Calculated properties

According to LDA, a bilayer of H-WSTe (S-W-Te from the bottom) in AbA AcA stacking (sites lettered from the bottom, anions in capitals) (remark: not checked against measurements; rough, as the gap is nearly or fully closed) has an energy relative to AbA BaB stacking of 82.58 meV per unit cell, a vertical distance between the nearest atomic planes of adjacent layers of 3.805 Å and a ΔV (top vacuum − bottom vacuum) of 2587.9 mV.

At the HSE06-D3(BJ) on r2SCAN+rVV10 geometries level, a bilayer of H-MoSTe (S-Mo-Te from the bottom) on H-MoSTe (Te-Mo-S from the bottom) midway between AbA BaB and AbA CbC stacking (stacking listed bottom to top, anions in uppercase) (remark: not checked against measurements; sensitive to the layer spacing, which this method didn't relax) shows an energy relative to AbA BaB stacking of 17.00 meV per unit cell.